Simulation summary

- gas-phase reaction Te(OMe)2 → TeH(OMe) + HCHO: PBE0-D3(BJ) (remark: not checked against measurements) reaction enthalpy change, ΔH_rxn (298 K) 75.2 kJ mol⁻¹, ΔrS(298 K, 1 bar) 161 J/(mol K)
- vapor-phase conversion of Pt(CH2CHCH2)2 and Zn(C2H5)2 into Pt(CH2CHCH2)(C2H5) and Zn(CH2CHCH2)(C2H5) by exchange of ligands: r2SCAN-D4//ωB97X-D3(BJ) (remark: not checked against measurements) enthalpy change from reactants to products at 298 K 94.7 kJ mol⁻¹
- gas-phase reaction B(nPr)Cl2 → BHCl2 + propene: CCSD(T)//PBE0-D3(BJ) (remark: not checked against measurements) reaction enthalpy change, ΔH_rxn (298 K) 129.3 kJ mol⁻¹
- gas-phase reaction Hf(CH3)2Cp2 + Si(NH2)4 → Hf(NHSi(NH2)3)(CH3)2Cp + CpH, second reactant: a molecular model of an amino group; surface modeled: silicon nitride: r2SCAN-D4//ωB97X-D3(BJ) (remark: not checked against measurements; the new group bends back onto the metal, which a surface may not allow) enthalpy change from reactants to products at 298 K 38.5 kJ mol⁻¹
- gas-phase reaction CH3CH(CH3)NCH2 → CH3CHCH3 + CH2N: r2SCAN-D4//PBE0-D3(BJ) (remark: not checked against measurements) molar enthalpy of reaction at 298 K 269.9 kJ mol⁻¹
- gas-phase reaction cyclo[CH(CH3)CH2CH2CH2CH2CH2] → cyclo[CH(CH3)CH2CH2CH2CHCH] + H2: ωB97M(2)//PBE0-D3(BJ) (remark: not checked against measurements) molar enthalpy of reaction at 298 K 126.5 kJ mol⁻¹
- gas-phase reaction ZnCl(NHiPr) → ZnCl(NH2) + propene: CCSD(T)//PBE0-D3(BJ) (remark: not checked against measurements) reaction enthalpy change, ΔH_rxn (298 K) 68.2 kJ mol⁻¹
- gas-phase reaction WO2I2 + H2 → WO2HI + HI: ωB97M-V//PBE0-D3(BJ) (remark: not checked against measurements) reaction enthalpy change, ΔH_rxn (298 K) 109.0 kJ mol⁻¹, reaction Gibbs energy, ΔrG, at T = 298 K and p = 1 bar 98 kJ mol⁻¹, reaction Gibbs energy, ΔrG, at T = 500 K and p = 1 bar 90 kJ mol⁻¹, reaction Gibbs energy, ΔrG, at T = 700 K and p = 1 bar 83 kJ mol⁻¹
- the gas-phase addition WOCl4 + HI → W(OH)Cl4I: PW6B95-D3(BJ)//ωB97X-D3(BJ) (remark: not checked against measurements) enthalpy change from reactants to products at 298 K 30.1 kJ mol⁻¹
- gas-phase reaction WF6 + Si(OH)(OSiH3)3 → W(OSi(OSiH3)3)F5 + HF, second reactant: a molecular model of a lone silanol; surface modeled: silica: PW6B95-D3(BJ)//ωB97X-D3(BJ) (remark: not checked against measurements) enthalpy change from reactants to products at 298 K -23.6 kJ mol⁻¹
- gas-phase reaction SiH3Ph → SiH2 + C6H6: CCSD(T)//PBE0-D3(BJ) (remark: not checked against measurements) reaction enthalpy change, ΔH_rxn (298 K) 222.9 kJ mol⁻¹
- the gas-phase reaction Rh(iPr-amd)(chd) + H2 → RhH(chd) + HiPr-amd, chd: 1,3-cyclohexadiene, iPr-amd: N,N'-diisopropylacetamidinato: ωB97M-V//PBE0-D3(BJ) (remark: not checked against measurements; unsure, as CCSD(T) disagrees) reaction enthalpy change, ΔH_rxn (298 K) 142.6 kJ mol⁻¹, reaction Gibbs energy, ΔrG, at T = 298 K and p = 1 bar 118 kJ mol⁻¹, reaction Gibbs energy, ΔrG, at T = 500 K and p = 1 bar 99 kJ mol⁻¹, reaction Gibbs energy, ΔrG, at T = 700 K and p = 1 bar 81 kJ mol⁻¹